| compound | symmetry | case | method | remark | result |
|---|---|---|---|---|---|
| lanthanum lutetium oxide | C2/m | uniaxial ε_[010] = +1.5%, ε_⊥ = 0 | MACE-MPA-0 (machine-learned potential) | - | total energy per atom referenced to zero strain 1.927 meV/atom; uniaxial stress (tension positive) 2.759 GPa |
| chalcopyrite copper gallium diselenide | - | (001) in-plane biaxial strain of -0.8% | PBEsol | - | total energy per atom referenced to zero strain 0.769 meV/atom; mean in-plane normal stress in the tension-positive convention -0.683 GPa |
| B2 nickel monoaluminide | - | (111) in-plane biaxial strain of +1.6% | EAM (force field) | - | total energy per atom referenced to zero strain 6.242 meV/atom; mean in-plane normal stress in the tension-positive convention 5.345 GPa |
| antimony | - | ultrathin sheet, biaxially strained in plane by +1% | PBEsol | - | total energy per atom referenced to zero strain 2.150 meV/atom; mean normal membrane stress (tension positive) 0.667 N/m |
| alumina | R-3 | (0001) in-plane biaxial strain of +0.8% | rigid-ion Morse (force field) | - | total energy per atom referenced to zero strain 2.139 meV/atom; mean in-plane normal stress in the tension-positive convention 4.906 GPa |
| Si3GeSn2 | Imm2 | +1% biaxial strain in the (001) plane | PBE | - | total energy per atom referenced to zero strain 1.513 meV/atom; mean in-plane normal stress in the tension-positive convention 1.023 GPa |
| InGaO3 | R-3 | -0.5% axial strain in the [1-100] direction | PET-OMat-S (machine-learned potential) | - | total energy per atom referenced to zero strain 0.188 meV/atom; uniaxial stress (tension positive) -1.033 GPa |
| ordered ZnTe0.5Se0.5 | P-4m2 | (100) in-plane biaxial strain of +0.5% | Stillinger-Weber (force field) | - | total energy per atom referenced to zero strain 0.518 meV/atom; mean in-plane normal stress in the tension-positive convention 0.591 GPa |
| TaNb2VO10 | Amm2 | (100) in-plane biaxial strain of +1% | PBEsol | - | total energy per atom referenced to zero strain 1.888 meV/atom; mean in-plane normal stress in the tension-positive convention 2.088 GPa |
| VNbO4 | Cmmm | -1.5% axial strain in the [100] direction | MACE-MPA-0 (machine-learned potential) | - | total energy per atom referenced to zero strain 2.831 meV/atom; uniaxial stress (tension positive) -5.223 GPa |
| La5AgPb3 | P63/mcm | +0.8% biaxial strain in the (10-10) plane | MACE-MPA-0 (machine-learned potential) | - | total energy per atom referenced to zero strain 0.660 meV/atom; mean in-plane normal stress in the tension-positive convention 0.393 GPa |
| ThCr2Si2-type LaPd2As2 | - | (001) in-plane biaxial strain of -1% | PET-OMAD-S (machine-learned potential) | - | total energy per atom referenced to zero strain 1.415 meV/atom; mean in-plane normal stress in the tension-positive convention -1.159 GPa |
| Cd7S5Se2 | I-4m2 | shear strain of +1.12% between the [001] and [110] directions | Stillinger-Weber (force field) | - | total energy per atom referenced to zero strain 0.433 meV/atom; shear stress 0.484 GPa |
| BaHgGeSe4 | Ama2 | shear strain of +3.6% between the [001] and [010] directions | PET-MAD-S 1.6 (machine-learned potential) | - | total energy per atom referenced to zero strain 2.649 meV/atom; shear stress 0.728 GPa |
| tetragonal barium titanate | P4mm | uniaxial ε_[001] = +2.4%, ε_⊥ = 0 | SevenNet-0+D3(BJ) (machine-learned potential) | - | total energy per atom referenced to zero strain 2.140 meV/atom; uniaxial stress (tension positive) 2.070 GPa |
| Ga2Al2SbAs3 | R3m | (11-20) in-plane biaxial strain of +3% | PBEsol | - | total energy per atom referenced to zero strain 17.57 meV/atom; mean in-plane normal stress in the tension-positive convention 3.742 GPa |
| ScAl2N3 | P63mc | shear strain of +3.38% between the [1-100] and [11-20] directions | PBE | - | total energy per atom referenced to zero strain 3.879 meV/atom; shear stress 3.082 GPa |
| ordered V3Ge0.5Si0.5 | Pm-3 | -2.4% axial strain in the [001] direction | SevenNet-l3i5 (machine-learned potential) | - | total energy per atom referenced to zero strain 2.739 meV/atom; uniaxial stress (tension positive) -2.589 GPa |
| TaSiC2 | P63mc | (0001) in-plane biaxial strain of +3.6% | SevenNet-0 (machine-learned potential) | doubtful: it relaxed to a cell whose proportions differ from the given one's by over 8% | total energy per atom referenced to zero strain 19.19 meV/atom; mean in-plane normal stress in the tension-positive convention 7.344 GPa |
| CuAlNBr | I212121 | +0.8% biaxial strain in the (001) plane | PET-MAD-S 1.6 (machine-learned potential) | - | total energy per atom referenced to zero strain 1.318 meV/atom; mean in-plane normal stress in the tension-positive convention 1.585 GPa |
| In4P2NSb | R3m | +1% biaxial strain in (0001), no Poisson relaxation | PET-OMat-S (machine-learned potential) | - | total energy per atom referenced to zero strain 1.913 meV/atom; mean in-plane normal stress in the tension-positive convention 1.149 GPa |
| ordered W0.75Mo0.25S2 | P-6m2 | +4.5% biaxial strain in (0001), no Poisson relaxation | PET-OMAD-S+D3(BJ) (machine-learned potential) | - | total energy per atom referenced to zero strain 61.97 meV/atom; mean in-plane normal stress in the tension-positive convention 12.24 GPa |
| In3AlP3As | Aem2 | uniaxial ε_[010] = +1%, ε_⊥ = 0 | SevenNet-0 (machine-learned potential) | - | total energy per atom referenced to zero strain 0.757 meV/atom; uniaxial stress (tension positive) 0.934 GPa |
| Hg6S2Se3Te | P3m1 | (0001) in-plane biaxial strain of -2% | Stillinger-Weber (force field) | - | total energy per atom referenced to zero strain 5.939 meV/atom; mean in-plane normal stress in the tension-positive convention -1.734 GPa |
| ZrBr4 | P2/c | +1.5% biaxial strain in the (001) plane | LDA | - | total energy per atom referenced to zero strain 1.262 meV/atom; mean in-plane normal stress in the tension-positive convention 0.435 GPa |
| HfTiNi2Sn2 | Pmn21 | (100) in-plane biaxial strain of +1.5% | PBE | - | total energy per atom referenced to zero strain 5.967 meV/atom; mean in-plane normal stress in the tension-positive convention 3.373 GPa |
| FePtPdNi | R3m | +2% biaxial strain in (10-10), no Poisson relaxation | PET-OMat-S (machine-learned potential) | - | total energy per atom referenced to zero strain 13.36 meV/atom; mean in-plane normal stress in the tension-positive convention 7.444 GPa |
| ordered Sn0.125Ge0.875 | Cm | (001) in-plane biaxial strain of +1% | GFN1-xTB (tight binding) | - | total energy per atom referenced to zero strain 1.729 meV/atom; mean in-plane normal stress in the tension-positive convention 1.064 GPa |
| Ru3Rh2Al5 | P4/mmm | +2% biaxial strain in the (100) plane, other dimensions held | vdW-DF-cx | doubtful: it includes the strain energy of another functional's geometry | total energy per atom referenced to zero strain 10.96 meV/atom |
| Sc3InGaN5 | Cm | (001) in-plane biaxial strain of +2.4% | PET-OMat-S (machine-learned potential) | - | total energy per atom referenced to zero strain 12.22 meV/atom; mean in-plane normal stress in the tension-positive convention 6.452 GPa |
| 2H-gallium arsenide | - | (0001) in-plane biaxial strain of +1.5% | PBEsol | - | total energy per atom referenced to zero strain 5.044 meV/atom; mean in-plane normal stress in the tension-positive convention 2.321 GPa |
| CaSrTi2O6 | Pmm2 | (001) in-plane biaxial strain of -1% | PBE | - | total energy per atom referenced to zero strain 1.334 meV/atom; mean in-plane normal stress in the tension-positive convention -1.535 GPa |